First-principles data

- Σ3 (110) twist grain boundary in CsCl-type RuAl: GGA-PBEsol (remark: not checked against measurements) specific grain boundary energy 0.672 J/m^2
- asymmetric 50.1° grain boundary (2 -3 0)/(-2 8 -7) (Σ39) in bcc W: RPBE (remark: not checked against measurements) interfacial energy of the grain boundary 2.52 J/m^2
- Σ19 (116)[1-10] symmetric tilt grain boundary in CsCl-type IrAl: r²SCAN (remark: not checked against measurements) interfacial energy of the grain boundary 1.306 J/m^2, excess volume per area, ΔV/A 0.43 angstrom
- asymmetric 43.1° grain boundary (3 -15 5)/(13 -9 3) (Σ37) in CsCl-type NiAl: GGA-PBEsol (remark: not checked against measurements) interfacial energy of the grain boundary 1.27 J/m^2
- symmetric tilt boundary Σ99 (771)[1-10] in Cu (fcc): GGA-PBEsol (remark: the same calculation in r2SCAN missed its lab check) specific grain boundary energy 0.729 J/m^2
- Σ85 (920)[001] symmetric tilt grain boundary in fcc Rh: r²SCAN (remark: this method missed its lab check) interfacial energy of the grain boundary 1.651 J/m^2, excess volume per area, ΔV/A 0.34 angstrom
- Σ3 [1-10]((55-7)/(-1-13)) asymmetric tilt GB of fcc Ir: RPBE (remark: the same calculation in r2SCAN missed its lab check) specific grain boundary energy 1.286 J/m^2
- the Σ83 (735)[11-2] symmetric tilt grain boundary in diamond-cubic Si: HSE06 (remark: not checked against measurements) specific grain boundary energy 0.867 J/m^2